crystal, symmetry, theory, calculated band gap [eV]
InScN2, "P3m1, No. 156", DFT (PBE), 1.48